- S in place of one Ni atom 1.7 Å below the Ni/Si-terminated NiSi(111) surface, axes b < a < c, S relaxes off the site: r2SCAN+rVV10 on rescaled rev-vdW-DF2 geometries (remark: the same calculation in rev-vdW-DF2 missed its lab check on pure metals; a host atom moved far off its site; metastable, as the impurity lies lower away from the site) energy of substituting sulfur from gaseous H2S less H2 for nickel, with the removed atom going to ferromagnetic solid nickel 1.65 eV, segregation energy ΔE_seg referenced to a like site 4.0 Å beneath the surface (negative values favour this site) -1.57 eV
- Ir substituting for W in amorphous W2C, sample mean, one value per site: RPBE on r2SCAN geometries (remark: not checked against measurements; a learned potential made the glass) ΔE_sub, reference: bulk Ir, bulk W 0.25 eV